DFT results

non-crystalline In–Ga–Zn oxide with [In]:[Ga]:[Zn] = 3:2:1, O atom (neighbours Ga at 1.82 Å (which has 4 O), In at 2.15 Å (4 O), Zn at 2.16 Å (5 O), Zn at 2.28 Å (4 O); 2.67 Å from the defect) at an O vacancy with one H 2.8 Å away (charge 0; as H on metal; the missing O was bonded to 1 In, 1 Ga and 2 Zn; the metals nearest to the vacant site are Ga at 2.0 Å, In at 2.0 Å, Zn at 2.2 Å, Zn at 2.5 Å and In at 3.6 Å) by LAK on r²SCAN geometries (remark: not checked against measurements; a learned potential made the glass; it may ionize in a larger cell; this form is never the stable one in HSE06) => ¹⁷O isotropic hfcc -36.6 MHz, principal ¹⁷O HFCC (smallest in magnitude) -29.1 MHz, principal ¹⁷O HFCC (middle in magnitude) -29.6 MHz, ¹⁷O hyperfine coupling A<sub>zz</sub> (largest-magnitude principal value) -51.1 MHz
amorphous InGaZnO4 of low density (4.75 g/cm³), hydroxyl's O at interstitial H (charge +1) by LAK with a full core hole on r²SCAN geometries (remark: such values missed their lab check; a learned potential made the glass; some sites aren't minima in HSE06; some sites include a lasting rearrangement of the glass) => avg. O K-edge XAS ΔE<sub>onset</sub> (33 sites, ref. same atom without defect) 1.97 eV, shift in the O K-edge onset energy relative to the same atom in the defect-free structure, lowest value among 33 sites 0.97 eV, O K-edge absorption onset shift relative to the same atom without the defect, maximum over 33 sites 2.63 eV, 1σ width of the distribution of O K-edge absorption onset shifts over 33 sites 0.42 eV, E<sub>onset</sub>(defect) − E<sub>onset</sub>(defect-free) for the O K edge of the same atom, averaged over the 4 sites bound to 1 Ga and 1 Zn 1.70 eV, site-matched ΔE<sub>0</sub> of the O K edge onset relative to the pristine host, averaged over 4 sites bonded to 2 In 1.89 eV
rutile SnO<sub>2</sub> (P4<sub>2</sub>/mnm), Sn-site Hg (HgSn), net magnetization 1 μB (q = -1), 0 μB (q = -2) by r²SCAN + one-dimensional multiphonon theory with HSE06 coupling (remark: such values missed their lab check badly, and real capture can be far faster) => direct nonradiative multiphonon electron capture cross section at T = 300 K, initial charge state -1 1.3e-19 cm²
a Si dangling bond (backed by three Si) with added F near the interface of SiO2 on Si0.75Ge0.25(001) strained to Si, 0.8 Å into the Si0.75Ge0.25 from interface 2 by HSE06 (remark: one site in one model; the site was built around H, so may be tight; a lower structure may be missing; not checked against measurements) => binding energy of F referenced to interstitial F (8.4 Å into Si<sub>0.75</sub>Ge<sub>0.25</sub>), Fermi energy at the VBM of Si<sub>0.75</sub>Ge<sub>0.25</sub>, positive = bound 2.47 eV, energy gained by moving F from an interstitial site 8.4 Å into Si<sub>0.75</sub>Ge<sub>0.25</sub> to the bound site, E<sub>F</sub> at the gap centre of Si<sub>0.75</sub>Ge<sub>0.25</sub> 2.93 eV, binding energy (positive if bound) relative to interstitial F 8.4 Å into the Si<sub>0.75</sub>Ge<sub>0.25</sub>, Fermi level at the CBM of Si<sub>0.75</sub>Ge<sub>0.25</sub> 2.46 eV
two-HF pathway for Si–N cleavage in the Si(CH<sub>3</sub>)(OH)<sub>2</sub>-NHSiH<sub>3</sub> model of SiCN in aqueous solution, with 3 extra water molecules treated explicitly, 1 mol L⁻¹ preassembled etchant, via an associative pathway by r²SCAN-D4/SMD//B3LYP-D4 (remark: this method missed its lab check; ωB97M-V's Si-N barriers are far below those from measured etch rates) => Gibbs free energy barrier at 25 °C (largest rise from the reactants or any preceding minimum) 37.6 kJ/mol, log10 of the Eyring rate constant per bond (s⁻¹) at 25 °C and 1 M preassociated etchant 6.2
bare NiSi (010) substrate (Pnma axes, b < a, c), surface Si atom (bonded to 4 Ni and Si, and to S of the adsorbate; 0.1 Å above the adsorbate-free surface's top heavy atom; one of 2 alike) beside intact adsorbed SF4, at a coverage of 0.89/nm² by r²SCAN on r²SCAN+rVV10 geometries (remark: the thin slab distorts; the surface is metastable, as it has a lower form; at best metastable, as a reacted form is lower) => Bader atomic charge q(Si) in the electronic ground state 0.51 e, final-state partial charge on Si from Bader analysis, including the charge of the core hole -0.32 e, peak-to-peak variation of the initial-state silicon 2p3/2 shift among like atoms 0.05 eV
monoclinic HfO2 (P21/c), Ti on Hf's site next to a vacancy of O, on the O site with 3 Hf neighbours at a mean 2.08 Å, net spin 0 μB at charge +2 and 1 μB at charge +1 by DD-r²SCAN => generalised configuration coordinate offset ΔQ between the +2 and +1 charge states 1.77 amu^½ Å, largest atom displacement on changing charge state, +2/+1 0.12 Å
atomic I adsorbed on Si-terminated CoSi2(111) precovered with 3.6 CO per nm², 1.12 nm² cell by optB88-vdW//rev-vdW-DF2 (remark: the same calculation in rev-vdW-DF2 missed its lab check on clean surfaces) => E<sub>ads</sub> (negative if bound) -2.24 eV, ΔE<sub>ads</sub> relative to the clean surface (positive = weaker adsorption) 0.22 eV